## bare Si(001) slab with the (2×1) reconstruction, band of the rock of AsH2 bonded to Ge (one mode per cell) at the reacting site after the step AsH3(g) → AsH2* + H* (at neighbouring atoms of two dimers in one row (bare Ge and bare Ge)), 2.4 nm² supercell
rev-vdW-DF2 results
remark: not checked against measurements; the product may have lower forms
infrared band strength per cell for out-of-plane polarisation: 2.6 km/mol

## amorphous SiO<sub>2</sub> surface model (OH coverage = 4.1 nm⁻²), band of the Si-O stretch of OH bonded to Si (mixed with the motion of the slab's own bonds; one mode per cell) at the reacting site before the step O-H* + O-SiCl3* → (O)2SiCl2* + HCl (earlier: SiCl4 binds at O-H and loses Cl as HCl), 1.5 nm² supercell
PBEsol results
remark: not checked against measurements; one small patch, and a learned potential made the glass; rough, from few k-points
infrared band strength per cell, summed over the two in-plane axes: 420 km/mol

## (0001) surface of β-Si<sub>3</sub>N<sub>4</sub> bearing 6.0 NH<sub>2</sub> and 6.0 NH per square nanometer, band of the skeletal bend at C bonded to Mo and O (mixed with the skeletal bend at Mo bonded to five C and N; the higher in wavenumber of 2 such; 2 modes per cell) at the reacting site after the step Mo(CO)6 → Mo(CO)5* + CO, 1.5 nm² supercell
rev-vdW-DF2 results
remark: not checked against measurements; the product may have lower forms
infrared band strength per cell for out-of-plane polarisation: 0.0 km/mol